DFT results

When the (112̄0) facet of KICl₂ in P6₃/mmc, No. 194 (5.0 Å film) is calculated with LDA, the EA is 3.78 eV.
When a 2D slab of WMoS₂Se₂ in C2/m, No. 12 (3 layers) is calculated with vdW-DF3-opt2 (remark: doubtful), the ionization potential (IP) is 4.92 eV.
We ran r2SCAN-L on the Ta-W compound TaW₆ in I4/mmm, No. 139 and found that its calculated band gap is 0.00 eV.
We ran HSE06 on the (001) facet of In-Ga-Bi compound In₆GaBi₂ in C2/m, No. 12 (7.9 Å film) and found that its vacuum work function is 3.70 eV.
We ran sX-LDA on the (110) surface of Pb2Sn2SSe3 in P4mm (9.0 Å film) and found that its ionization potential (IP) is 4.47 eV.
When the (100) facet of Nb-Mo compound Nb₇Mo in I4/mmm, No. 139 (11.5 Å film) is calculated with SG4, the calculated band gap is 0.00 eV.
When a (110) film of Sn (about 8 Å thick, with Ge for the outermost Sn) is calculated with BLYP (remark: doubtful), the average DOS within approximately ±0.2 eV of the Fermi level is 0.501 states/eV per atom.
We ran PBEsol on a neutral zirconium vacancy defect (Vac_Zr) in Hf₃Zr₃CoSb₂ (hafnium zirconium cobalt antimonide) in P6̄2m, No. 189 (27-atom cell) and found that its average DOS within approximately ±0.4 eV of the Fermi level is 0.927 states/eV per atom.
When Mo substituting for Bi (site 2 of 3) in Bi3Te2Se in P-3m1 (1 in 18) is calculated with r2SCAN+rVV10, the a is 4.325 Å, the cell parameter along the c axis is 24.33 Å, the mean dopant-site bond length (CN = 6) is 2.779 Å and the relative change in mean atomic volume is -1.315 %.
When the (11-20) surface of Hf2AsP in P63/mmc (5.5 Å film) is calculated with LDA (remark: doubtful: it includes the strain energy of another functional's geometry), the surface energy per unit area is 2.08 J m-2.
We ran MACE-MPA-0 (machine-learned potential) on a neutral Bi vacancy in RbGaBiH in P3m1 (36-atom cell, from the pure elements) and found that its defect formation enthalpy ΔH_f is 1.90 eV.
We ran r2SCAN+SOC on the La-Hf-Zr-Pt compound La₂HfZrPt₂ in C2/c, No. 15 and found that its average DOS within approximately ±0.4 eV of the Fermi level is 0.815 states/eV per atom.
When cadmium on the scandium site (Cd_Sc) in Sc₂In₂GaN₅ (scandium indium gallium nitride) in Immm, No. 71 (1 in 6) is calculated with r2SCAN, the a is 3.169 Å, the b-axis length is 4.656 Å, the cell parameter along the c axis is 15.89 Å, the mean dopant-site bond length (CN = 6) is 2.365 Å and the relative change in mean atomic volume is 1.638 %.
We ran PBEsol+D3(BJ) on the (11-20) surface of LiN3 in R-3m (9.7 Å film) and found that its EA is 2.41 eV.
We ran PBEsol on Sc₄AsSe₄ in I4/m, No. 87 and found that its elastic stiffness coefficient c33 is 174.0 GPa, its elastic stiffness coefficient c44 is 34.20 GPa, its Poisson's ratio (Voigt–Reuss–Hill average) is 0.224, its speed of sound (longitudinal, polycrystalline) is 5.144 km s⁻¹, its S-wave velocity of the polycrystalline material is 3.068 km s⁻¹ and its elastic Debye temperature θ_D is 363.7 K.
We ran PBEsol on a slab model of the (110) surface of La-Pt compound LaPt (about 13 Å thick, with Gd for the outermost La) and found that its net magnetic moment μ is 1.19 μB per atom.
We ran PET-MAD-S 1.6 (machine-learned potential) on the (010) facet of Ag₂HgGeSeTe₃ in Cm, No. 8 (4.4 Å film) and found that its surface energy per unit area is 0.34 J m-2.
When monoclinic Pt₃Si is calculated with SCAN+rVV10, the average DOS within approximately ±0.4 eV of the Fermi level is 0.328 states/eV per atom.
When the (110) facet of Ba-Pt compound Ba₂Pt₃ in Cmce, No. 64 (9.7 Å film) is calculated with PBEsol, the vacuum work function is 2.96 eV.
When the (001) facet of Zr-In-Sn compound ZrInSn in Cmcm, No. 63 (8.3 Å film) is calculated with r2SCAN, the mean distance to the closest neighbouring atom is 2.968 Å, the distance between the top and bottom atomic planes of the slab is 6.521 Å and the minimum interatomic distance is 2.937 Å.
When a sheet of HfTiPt2Se8 in C2 (2 layers) is calculated with HISS (remark: doubtful: the k-points may have missed a band edge, or a crossing of bands), the EA is 4.65 eV.
When a neutral Ga-on-Y antisite in Y2Ga3Al3 in Pmmm (32-atom cell) is calculated with r2SCAN, the mean radial displacement of the defect's first coordination shell (positive outward) is -0.103 Å and the max. displacement of host atoms is 0.132 Å.
When the (112̄0) facet of BaLaNO in R3m, No. 160 (11.3 Å film) is calculated with PBEsol+D3, the ionization potential (IP) is 2.23 eV.
When neutral nickel on the vanadium site (Ni_V) in V-Ni-Ga compound VNiGa in I4mm, No. 107 (27-atom cell) is calculated with BEEF-vdW, the average DOS within approximately ±0.4 eV of the Fermi level is 0.830 states/eV per atom.